Computed values

We ran r2SCAN meta-GGA on vacancy-assisted Rh migration in NbN (P-6m2) (substitutional on the N site, paired with V_N) and found that its Bader atomic charge of rhodium in the transition-state configuration is -0.82 e, its μ(Rh) at the transition state is 0 μB, its transition-state relaxation volume is 16.6 Å^3, its shortest Rh-N interatomic distance at the saddle point is 2.11 Å and its shortest Rh-Nb interatomic distance at the saddle point is 2.31 Å. When an extra Rh atom in borosilicate glass with four B to 15 Si (charge 0, mean over cells) is calculated with r2SCAN meta-GGA (remark: the glass is a bond-switching model), the Bader charge of Rh at the start of migration is 0.22 e, the total spin magnetic moment at the initial NEB endpoint is 1 μB, the d_min(Rh–X), X = any atom, migration initial state is 2.10 Å and the lattice strain energy of the amorphous network before the migration jump is 1.04 eV.